Simulation summary

crystal; case; theory; net spin magnetisation per cell [μB]; largest atomic spin magnetic moment [μB]
BN; O substituting for N in a sheet, 1 in 16; r2SCAN; 1; 0.093